First-principles data

PET-MAD-S 1.6 (machine-learned potential) run on BaRh6Si4 in P-6m2, #187 finished: G_Hill = 76.72 GPa, E_VRH = 200.7 GPa, elastic stiffness constant C11 = 259.6 GPa, elastic stiffness constant C12 = 116.4 GPa, elastic stiffness constant C13 = 137.7 GPa, elastic stiffness constant C33 = 267.1 GPa
r2SCAN+D3(BJ)-ATM run on ZnGa2O4 spinel, -0.5% axial strain in the [111] direction finished: strain energy per atom = 0.239 meV per atom, uniaxial stress (tension positive) = -1.491 GPa
HSEsol run on CoPtNi2GeSi in P4mm, #99 finished: N(E) within ~0.4 eV of EF = 0.403 states/eV per atom
GGA-PBEsol run on Rb2PbCl6 in P-3m1, #164 (remark: doubtful) finished: average electronic part of the relative permittivity = 3.407, n∞ (orientational average) = 1.846
GGA-PBEsol run on MgZrTeO6 in P312, #149, (11-20) plane strained biaxially by +2% finished: minimum optical phonon frequency ω_min at the Γ point (imaginary modes negative) = 54.28 cm⁻¹
r²SCAN run on beta-Al2TiO5 in Cmcm, #63, (100) plane strained biaxially by +0.75% finished: minimum optical phonon frequency ω_min at the Γ point (imaginary modes negative) = 151.0 cm⁻¹, average electronic part of the relative permittivity = 3.854, n∞ (orientational average) = 1.963 [experiment: unstrained Al2TiO5 (Cmcm): refractive index 2.06 (at 589 nm, greatest principal value)]
N12 run on HfPdZn2 in P4/mmm, #123 finished: enthalpy of formation = -0.3 eV atom⁻¹
PET-OMat-S (machine-learned potential) run on SrPd2As2 in I4/mmm (remark: without LO-TO splitting) finished: highest optical phonon frequency at Γ = 196 cm⁻¹
r²SCAN run on lucabindiite (KAs4O6Cl) (remark: without LO-TO splitting) finished: highest optical phonon frequency at Γ = 824 cm⁻¹
GGA-PBEsol run on CeSnO4 in P4/mmm finished: calculated minimum direct band gap = 1.052 eV
GGA-PBEsol run on Mg2LiAg in Fm-3m, #225, lattice fixed to that of Mg2PtAg finished: N(E) within ~0.2 eV of EF = 0.323 states/eV per atom, mean Fermi speed = 10.37 10⁵ m/s, intraband plasma frequency ωp (isotropic average) = 7.725 eV, ρ × λ (directional average) = 9.079 10⁻¹⁶ Ω m²
r²SCAN run on CsK2BiF6 in R3, at 3 GPa finished: minimum optical phonon frequency ω_min at the Γ point (imaginary modes negative) = 68.25 cm⁻¹, average electronic part of the relative permittivity = 2.303, n∞ (orientational average) = 1.518, linear birefringence (e-ray index minus o-ray index) = -0.023